First-principles data

Mn3Ti3O8 (space group P2/c, monoclinic) by r2SCAN+U => volume per atom 11.6 Å^3/atom
Ho2Lu4O9 (space group Cm) by r2SCAN => volume per atom 13.1 Å^3/atom